## YNbSe₄ (I4₁/a, #88)
r2SCAN results
electron effective mass: 1.05 m0

## MgZn₂ (C2/c, #15), biaxially strained by +1.5% in the (001) plane, cell otherwise fixed
WC results
density of states N(E) averaged over approximately E_F ± 0.2 eV: 0.250 states/eV per atom

## Sc2CoGa (P4/mmm)
HSE06 results
remark: doubtful: it includes the strain energy of another functional's geometry
ΔH_f: -0.7 eV/atom

## SiBr₄ (I4̄3m, #217)
r2SCAN results
hole effective mass (harmonic mean over directions): 2.051 m0